Q: What does TASK give for Mo3Al4 [I4/mmm]?
A: The calculated bandgap is 0.0 eV.

Q: What does PET-OMat-S (machine-learned potential) give for Pt7Ni5 [Pmm2] (-2% biaxial strain in the (010) plane)?
A: The strain energy E_s is 10.53 meV/atom and the average in-plane stress (σ_xx + σ_yy)/2 (tensile > 0) is -5.958 GPa.

Q: What does PET-OMat-S (machine-learned potential) give for PtAu3Pd3Al [C2/c]?
A: The Hill shear modulus is 37.73 GPa, the isotropic Young's modulus in the Voigt–Reuss–Hill (VRH) scheme is 105.0 GPa, the Poisson's ratio (Voigt–Reuss–Hill average) is 0.391, the polycrystalline P-wave velocity is 3.792 km s⁻¹, the polycrystalline transverse sound velocity is 1.606 km s⁻¹ and the Debye temperature from elastic wave velocities is 214.2 K.

Q: What does PBEsol+SOC give for Pt3Ni4Si [P4/mmm] (external pressure of 9 GPa)?
A: The D(E) averaged from about 0.2 eV below to about 0.2 eV above E_F is 1.052 states/eV per atom, the maximum site-projected spin moment is 0.456 Bohr magnetons and the magnitude of the largest atomic orbital magnetic moment is 0.054 Bohr magnetons.